First-principles data

post-reaction complex of the ligand exchange ReCl<sub>5</sub> + AlH<sub>3</sub> → ReHCl<sub>4</sub> + AlH<sub>2</sub>Cl in the gas phase, triplet
functional: ωB97M-V//ωB97X-D3(BJ)
remark: not checked against measurements; strong spin-orbit coupling is left out
H<sub>rel</sub> (298 K, separated reactants as zero): -290.3 kJ/mol

Si0.5Ge0.5(100)-(2×1), with one H on each dimer atom, band of the torsion of CH3 bonded to N (mixed with the skeletal bend at Hf bonded to three N and Si; motion of the slab's own bonds; 4 modes per cell) at the reacting site after the step Si-H* + Hf(NMe2)4 → Si-Hf(NMe2)3* + HNMe2, 1.2 nm² cell
functional: r2SCAN+rVV10
remark: one random arrangement of the alloy; the product may have lower forms
intensity-weighted band center in the harmonic approximation: 316 cm-1
ν̃_harm with H replaced by ²H: 265 cm-1